First-principles data

r²SCAN predicts that the (011) surface of Co6Ge2B in Amm2 (remark: on (011), next to Co) has a r²SCAN barrier height ΔE‡ for dissociating adsorbed H2O of 0.99 eV, a H2O dissociation barrier starting from the gas-phase molecule at the r2SCAN level of 0.42 eV, a r²SCAN co-adsorption energy of adjacent H2O fragments of -1.02 eV and an ETS for H2O dissociation in r2SCAN of 0.421 eV.
r²SCAN gives DyCsSiS4 in P212121 a shear modulus of 14 GPa and a Young's modulus of elasticity of 36 GPa.